Computed values

AlGaSe3 (Cc, #9) by PBEsol+D3(BJ) (remark: doubtful: it includes the strain energy of another functional's geometry) → energy of mixing ΔE_mix (reference states: Ga2Se3 and Al2Se3, both in space group I41md) 3.285 meV atom⁻¹
Al3GaSe6 (Cm, #8) by HSE06 → energy of mixing ΔE_mix (reference states: Ga2Se3 and Al2Se3, both in space group I41md) 1.062 meV atom⁻¹